Task: estimate the LDA result for Lu6Ga2N (Fm-3m) (remark: doubtful: it includes the strain energy of another functional's geometry).
Answer: formation energy -0.68 eV/atom

Q: What does PBEsol give for willemite-II Si3N4 (I-43d) (+0.5% biaxial strain in the (001) plane)?
A: The density is 3.446 g/cm³, the mean distance to the nearest neighbour is 1.750 Å, the shortest distance from Si to its first shell of neighbours is 1.750 Å, the longest distance from Si to its first shell of neighbours is 1.751 Å and the strain normal to the (001) plane is -0.541 %.
When unstrained Si3N4 (phase not stated) is measured, the density is 3.19 g/cm³ (theoretical density).

Q: What does PBEsol give for Pt4Cu3Sn (I4/mmm) (remark: without LO-TO splitting)?
A: The highest zone-center phonon is 226 cm-1.

Task: estimate the HSE06 result for hexasodium disilicate (C2/m).
Answer: electron effective mass 0.59 m_e

Q: What does r²SCAN give for TaRu8 (I4/mmm) (under uniaxial strain of +0.5% in the [001] direction)?
A: The volume is 14.1 Å³/atom.

Task: estimate the LAK result for Mg4Sb2N (I4/mmm).
Answer: volume 19.6 Å³/atom

Q: What does PBEsol give for Sc5Bi4Se (I4/mmm)?
A: The density of states within about 0.2 eV of the Fermi level is 0.305 states/eV per atom.

Task: estimate the PBEsol result for PuSb (Fm-3m) (remark: doubtful).
Answer: density of states within about 0.2 eV of the Fermi level 4.208 states/eV per atom